Calculated properties

Task: estimate the r2SCAN+rVV10 result for a Mo atom (in F5Mo; bonded to 5 F, and to O of the surface) of the adsorbed product of the step O-H* + MoF6 → O-MoF5* + HF on hydroxylated (0001) surface of α-Al$_2$O$_3$ with a bridging OH density of 15.3 nm⁻² (coverage 0.73 per nm²) (remark: the product may have lower forms).
Answer: shortest Mo–F bond length 1.84 Å, Mo-F bond length (max) 1.89 Å, molybdenum–oxygen bond distance to the surface 1.76 Å and vertical distance above the highest heavy atom of the adsorbate-free surface 2.4 Å

Q: What does r2SCAN+rVV10 give for a Mo atom (bonded to 6 F, and to O of the surface) of intact adsorbed MoF6 on amorphous HfO$_2$ with a surface OH density of 6.7 nm⁻² (coverage 0.84 per nm²) (remark: one small patch, and a learned potential made the glass; partly dissociated, with a bond stretched by over 18%; a bond of the surface opens)?
A: The shortest Mo–F bond length is 1.85 Å, the Mo-F bond length (max) is 2.24 Å, the molybdenum–oxygen bond distance to the surface is 1.73 Å and the vertical distance above the highest heavy atom of the adsorbate-free surface is 0.2 Å.